DFT results

| compound | functional | work of separation [J/m²] | shortest distance across [Å] | interface dipole [eV] |
|---|---|---|---|---|
| P-3m1 La2O3(0001) on I-42d CuGaSe2(101) | r2SCAN+rVV10 | 0.656 | 1.84 | -0.736 |
| cubic gallium phosphide (110)/rhombohedral Y₆WO₁₂ (01-12) interface | r2SCAN+rVV10 | 1.27 | 1.88 | 2.38 |
| tetragonal bismuth oxybromide (001)/spinel magnesium indium sulfide (100) interface | r2SCAN+rVV10 | 0.187 | 3.25 | -0.125 |
| monoclinic Ag₂SiS₃ (001)/cubic RuGe (100) interface | r2SCAN+rVV10 | 1.40 | 2.36 | 0.716 |